Simulation summary

HSE06 run on DyWB4 (Pbam) finished: net magnetic moment = 0.83 μB/atom